hexagonal In$_3$AuPtSc$_3$ (P-6, no. 174) by r2SCAN -> abs. cross section per particle volume (small sphere in water, 400–700 nm) 17 μm²/μm³, abs. cross section per particle volume (small sphere in water, 700–1350 nm) 4.1 μm²/μm³
Mg2Au2Sb (P4/mbm) by r2SCAN -> abs. cross section per particle volume (small sphere in water, 400–700 nm) 11 μm²/μm³, abs. cross section per particle volume (small sphere in water, 700–1350 nm) 3.2 μm²/μm³